First-principles data

A neutral Ga vacancy in GaAl4P4As (I-4) (40-atom cell) was studied in mBJ, where its computed widest gap near the Fermi level equals 1.319 eV and its computed gap between filled and empty levels equals 0.928 eV. Within B3LYP+SOC, Pb substituting for Sn (site 2 of 2) in Sn4GeSe10 (P-3m1) (1 in 12) is found to have a computed widest gap near the Fermi level of 0.986 eV and a computed gap between filled and empty levels of 0.986 eV. Br substituting for O in rutile GeO2 (P42/mnm) (1 in 16) was studied in mTASK, where its computed widest gap near the Fermi level equals 2.401 eV and its computed gap between filled and empty levels equals 0.000 eV. As measured, undoped GeO2 (rutile, P42/mnm) has a band gap of 4.6 eV. Within HSE, LaAuOS (P21) (remark: doubtful) is found to have a computed widest gap near the Fermi level of 3.071 eV and a computed gap between filled and empty levels of 3.071 eV. Zn_Ga (site 3 of 4) in In₃Ga₄P₅As₂ (R3m, no. 160) (site fraction 1/12) was studied in HSE, where its computed widest gap near the Fermi level equals 1.137 eV and its computed gap between filled and empty levels equals 0.000 eV. Within r2SCAN0, chalcopyrite CuGaSe2 (I-42d) is found to have a computed widest gap near the Fermi level of 2.266 eV and a computed gap between filled and empty levels of 2.266 eV. Experimentally, it has a band gap of 1.7 eV (chalcopyrite, direct). Within HISS, Oᵢ⁰ in LaScGe₂O₇ (C2, no. 5) (calculated in a cell of 33 atoms) is found to have a computed widest gap near the Fermi level of 6.291 eV and a computed gap between filled and empty levels of 6.291 eV. Within GGA-PBEsol, F_O in KPtO₆I (P312, no. 149) (site fraction 1/18) (remark: doubtful) is found to have a computed widest gap near the Fermi level of 0.983 eV. Ag_Sr in SrSnO₃ (R3̄c, no. 167) (25% Ag-doped) was studied in GGA-PBEsol (remark: doubtful: the cells may differ in a second way, such as a distortion that only some of them made, so their differences needn't come from the stated change), where its computed widest gap near the Fermi level equals 0.962 eV and its computed gap between filled and empty levels equals 0.364 eV. As measured, undoped SrSnO3 (orthorhombic perovskite, Pnma) has a band gap of 4.27 eV (indirect). Within HISS, S substituting for Se in chalcopyrite CuInSe2 (I-42d) (1 in 16) is found to have a computed widest gap near the Fermi level of 1.214 eV and a computed gap between filled and empty levels of 1.214 eV. As measured, undoped CuInSe2 (chalcopyrite, I-42d) has a band gap of 1.04 eV (300 K). Within B3LYP, Zn_Cd (site 2 of 3) in Cd₃PCl₃ (Pm, no. 6) (site fraction 1/12) is found to have a computed widest gap near the Fermi level of 2.175 eV and a computed gap between filled and empty levels of 2.175 eV. As measured, undoped Cd3PCl3 (phase not stated) has an optical gap of 2.7 eV (UV-visible absorption). V_N⁰ (3-fold site) in Hf₃N₂O₃ (Cmc2₁, no. 36) (calculated in a cell of 32 atoms) was studied in vdW-DF-cx, where its computed widest gap near the Fermi level equals 1.394 eV and its computed gap between filled and empty levels equals 0.055 eV. Within rVV10, HfS3 (P21/m) is found to have a computed widest gap near the Fermi level of 1.176 eV and a computed gap between filled and empty levels of 1.176 eV. In the lab, it shows an optical gap of 1.95 eV (ZrSe3 type, diffuse reflectance spectroscopy). Mg_In in InAl₄P₅ (Cm, no. 8) (site fraction 1/5) was studied in GGA-PBEsol, where its computed widest gap near the Fermi level equals 1.372 eV and its computed gap between filled and empty levels equals 0.000 eV. Sn5S9Se (P3m1) was studied in vdW-DF2, where its computed widest gap near the Fermi level equals 0.741 eV and its computed gap between filled and empty levels equals 0.741 eV. Within HSE, Mg₂CdZnO₄ (P4/mmm, no. 123) is found to have a computed widest gap near the Fermi level of 2.162 eV and a computed gap between filled and empty levels of 2.162 eV. Within HSE, Co_C in CN (Pnnm, no. 58) (site fraction 1/16) is found to have a computed widest gap near the Fermi level of 2.146 eV, a computed gap between filled and empty levels of 2.146 eV, a net spin moment of the cell of 1 μB and a largest spin moment on one atom of 0.654 μB. Liᵢ⁰ in FrCu₃S₂ (P3̄m1, no. 164) (calculated in a cell of 36 atoms) was studied in GGA-PBEsol (remark: doubtful: the moment doesn't fit the electron count, so bands are partly filled on this k-mesh), where its computed widest gap near the Fermi level equals 1.368 eV and its computed gap between filled and empty levels equals 0.000 eV. Si_P (site 4 of 4) in In₃Al₃P₄As₂ (P3m1, no. 156) (site fraction 1/12) was studied in r2SCAN+D3(BJ), where its computed widest gap near the Fermi level equals 1.188 eV and its computed gap between filled and empty levels equals 0.000 eV. Br_O (site 1 of 5) in triclinic CaGe₂O₅ (site fraction 1/20) was studied in GAM (remark: doubtful: a missing or small moment may come from starting with too little spin, or none), where its computed widest gap near the Fermi level equals 2.231 eV and its computed gap between filled and empty levels equals 0.000 eV. In_Si in Hf₂TiSiO₈ (I4̄m2, no. 119) (site fraction 1/4) was studied in r²SCAN, where its computed widest gap near the Fermi level equals 4.218 eV and its computed gap between filled and empty levels equals 0.000 eV. Within HISS, Cu_Zn in ZnGaAlS₄ (I4̄, no. 82) (site fraction 1/5) is found to have a computed widest gap near the Fermi level of 2.659 eV, a computed gap between filled and empty levels of 1.711 eV, a net spin moment of the cell of 1 μB and a largest spin moment on one atom of 0.580 μB. CdInPS (R3m, no. 160) was studied in HSE, where its computed widest gap near the Fermi level equals 1.555 eV and its computed gap between filled and empty levels equals 1.555 eV. Within r2SCAN0, V_Ga⁰ (site 4 of 4) in In₂Ga₄P₅Sb (Cm, no. 8) (calculated in a cell of 36 atoms) (remark: doubtful: the k-mesh, or the interpolation on it, may be too coarse) is found to have a computed widest gap near the Fermi level of 1.276 eV.